Simulation summary

According to HSE06-D3(BJ)//r2SCAN+rVV10, the reaction Al* + 3 F* + 3 CH4(g) → Al vacancy + Al(CH3)3(g) + 3 HF(g) at a top Al atom (originally bonded to 3 O and 3 F) on fluorinated α-Al2O3(0001) with 15.3×10¹⁴ F/cm² (surface area of 1.37 nm² per cell) (remark: r2SCAN+rVV10 missed its lab check on which materials etch) has an overall energy of reaction per atom etched of 10.18 eV. According to BEEF-vdW on rescaled rev-vdW-DF2 geometries, one B atom filling a single Ta vacancy 1.2 Å beneath the Si-terminated (10-12) facet of TaSi2 (B displaced from the lattice site after relaxation) (remark: the same calculation in rev-vdW-DF2 missed its lab check on pure metals; metastable, as the impurity lies over 1 eV lower away from the site) has a substitution energy E_sub with BH3 gas minus 3/2 H2 as the B reservoir and solid Ta as the Ta reservoir of 2.53 eV. At the r2SCAN + T-matrix and Boltzmann transport level, a Nb substitutional on C in zinc-blende SiC (1E20 defects/cm3 of charge +1, Nb relaxes away from the ideal site, phonon scattering by carriers not included) (remark: this method missed its lab check on dopants that give free carriers; the defect's scattering is probably a little low) shows an average inverse phonon lifetime due to defects at 2 THz of 1.3 ns⁻¹, an average inverse phonon lifetime due to defects at 3 THz of 17 ns⁻¹, an average inverse phonon lifetime due to defects at 4 THz of 490 ns⁻¹, an average inverse phonon lifetime due to defects at 6 THz of 160 ns⁻¹, an average inverse phonon lifetime due to defects at 8 THz of 210 ns⁻¹ and an average inverse phonon lifetime due to defects at 12 THz of 160 ns⁻¹. At the DFT-PBEsol level, a rutile-based superlattice of TiO2 and SnO2 layered parallel to the (001) plane (1 and 3 cation planes in turn, stress-free, space group Cmmm, the ideal rutile cell's axes a ≤ b, single domain at 0 K and fixed strain) (remark: the same calculation in r2SCAN+rVV10 missed its lab check; undoped rutile TiO2 comes out much too soft) shows an out-of-plane εr between E = ±1 MV/cm of 19.9, an electric-field-induced polarisation along the stacking direction at 1 MV/cm of 1.67 μC/cm2 and a stored energy density at an out-of-plane field of 1 MV/cm of 0.84 J/cm³.